First-principles data

When the Zn vacancy at the perfect basal screw dislocation in hexagonal ZnO (zinc monoxide) (P63mc, #186) (Burgers vector 1/3⟨11-20⟩, line along ⟨11-20⟩, core structure: shuffle set, in the middle of a six-membered ring, one defect per 12.9 Å of line) is calculated with r2SCAN meta-GGA (remark: this method missed its lab check in Si), the binding energy to the dislocation (positive = attractive) at a Fermi level 0.01 eV above the VBM is 0.90 eV and the binding energy to the dislocation (positive = attractive) at a Fermi level 1.19 eV above the VBM is 0.94 eV.
When 90° Shockley partial dislocation with an Pt interstitial in cubic Si (elemental silicon) (Fd-3m, #227) (Burgers vector 1/6⟨112⟩, line along ⟨110⟩, glide plane (111), core structure: glide set, with the single-period reconstruction, one defect per 15.4 Å of line) is calculated with r2SCAN meta-GGA (remark: this method missed its lab check; the clean core has a lower form, which was corrected for), the dislocation binding energy of the defect with charge 0, positive if attractive is 1.20 eV.